Computed values

## B1 magnesium oxide, vacancy–Ti defect pair (V_Mg–Ti_Mg), charge +1, spin 1/2, about Cs symmetry, nucleus: O with 5 Mg at 2.01 to 2.07 Å, 3.06 Å from the atom with the most spin, mean of 2 alike
HSE results
remark: HSE06, which gave the structure, may spread the hole too far
¹⁷O isotropic hyperfine coupling constant: -3.75 MHz
¹⁷O anisotropic HFCC A_aniso (A∥ = A_iso + 2A_aniso): -5.73 MHz
nuclear quadrupole coupling constant of ¹⁷O: 1.09 MHz
quadrupolar asymmetry parameter ηQ: 0.47
spin-up minus spin-down electron count in the atom's Voronoi cell: 0.033 electrons
PAW-sphere s spin population of the atom: 0.001 electrons

## bare Co(0001) surface, ordered monolayer of the thiol C6H5F9S (R-SH → RS* + ½ H2, R = 1H,1H,2H,2H-perfluorohexyl), Γ = 3.17 molecules nm⁻², 1/cell
BEEF-vdW on rev-vdW-DF2 geometries results
remark: not checked against measurements
ΔE_rxn per molecule (vs uncoated surface + gas, negative if favourable): -1.63 eV
substrate workfunction (WF) before SAM deposition: 5.14 eV

## zinc blende SiGe [F4̄3m, #216], vacancy–P defect pair (V_Si–P_Si), alloy with ordered site occupancy, spin-only moment 1 μ_B at charge state 0, 2 μ_B at charge state -1
r²SCAN results
remark: the spin is unsure; the same atoms are lower as another defect; such barriers missed their lab check, and real ones can be far lower
nonradiative electron capture barrier in the Marcus approximation, charge state 0 before capture: 0.56 eV
Marcus activation energy for hole capture by the defect in charge state -1: 0.22 eV

## amorphous In-Ga-Zn oxide (In:Ga:Zn = 1:2:1), O atom (bonded to 1 In, 1 Ga and 1 Zn; 2.40 Å from the defect) at interstitial H (charge +1; as a hydroxyl; nearest metals In at 2.6 Å, Zn at 2.7 Å, In at 2.8 Å, Zn at 2.9 Å and In at 3.0 Å)
LAK on r²SCAN geometries results
remark: such values missed their lab check; a learned potential made the glass; the sign means little, as η is near 1
¹⁷O quadrupole coupling constant (C_Q): -3.37 MHz

## bare Au(111) surface, ordered monolayer of the phosphonic acid C18H39O3P (R-PO(OH)2 → RPO3* + H2, R = octadecyl), Γ = 3.92 molecules nm⁻², 2/cell
rev-vdW-DF2 results
remark: this kind of calculation missed its lab check; such changes were mostly too negative; without the herringbone reconstruction
work function shift ΔΦ on coating: 0.01 eV

## CH₃CH(CH₃)OH* → CH₃CH(CH₃)O* + H* on Ru(0001) precovered with 5.9 CH₃/nm², surface cell area 1.02 nm²
r²SCAN+rVV10//rev-vdW-DF2 results
remark: the same calculation in rev-vdW-DF2 missed its lab check on clean surfaces' barriers
activation barrier relative to the adsorbed reactant: 0.57 eV
transition-state destabilisation relative to the clean surface, both energies referenced to the gas (positive = less stable): 0.23 eV

## tetragonal Ti₂CN [I4₁/amd, #141], Sb at the Ti position, alloy with ordered site occupancies
optB86b-vdW on r²SCAN geometries results
remark: not checked against measurements
heat of solution of antimony (references: bulk Sb and bulk Ti): 7.45 eV

## aqueous cleavage of the Si-H bond of Si(OH)-H on an edge of a ten-atom cage cut from silicon and capped with H, as on a (100) face (a cluster model of silicon) by HF with H3O⁺, associative mechanism, 3 additional explicit waters, preformed etchant complex at 1 mol/L
ωB97M-V/C-PCM//B3LYP-D4 results
remark: this method missed its lab check; the change with temperature is unreliable
log₁₀(k_TST/s⁻¹) per bond (80 °C, [preassociated etchant] = 1 M): -1.6